First-principles data

Q: What does PBEsol give for tetragonal Pb₃SnSTe₃ (P4/mmm, No. 123)?
A: The lattice parameter along the a axis is 4.442 angstrom, the unit-cell parameter c is 12.55 angstrom, the ρ is 7.743 g/cc, the average nearest-neighbour interatomic distance is 3.054 angstrom, the min. Pb–1NN distance is 2.949 angstrom and the longest Pb–neighbour distance in the first coordination sphere is 3.329 angstrom.

Task: estimate the PBEsol result for an atomically thin sheet of WMoS₄.
Answer: lattice parameter along the a axis 3.144 angstrom, lattice parameter b 5.445 angstrom, average nearest-neighbour interatomic distance 2.394 angstrom, thickness excluding van der Waals radii 3.127 angstrom, min. S–1NN distance 2.392 angstrom and longest S–neighbour distance in the first coordination sphere 2.399 angstrom

Task: estimate the PBEsol result for rhombohedral K₂Mg₃Ga₃ (R3m, No. 160).
Answer: lattice parameter along the a axis 5.063 angstrom, unit-cell parameter c 24.80 angstrom, ρ 3.260 g/cc, average nearest-neighbour interatomic distance 3.065 angstrom, min. Mg–1NN distance 3.058 angstrom and longest Mg–neighbour distance in the first coordination sphere 3.583 angstrom

Q: What does LDA give for NiCu (C2/m) (-2.4% uniaxial strain along [010])?
A: The lattice parameter along the a axis is 8.129 angstrom, the lattice parameter b is 2.395 angstrom, the unit-cell parameter c is 4.307 angstrom, the ρ is 9.806 g/cc, the average nearest-neighbour interatomic distance is 2.395 angstrom and the min. Ni–1NN distance is 2.395 angstrom.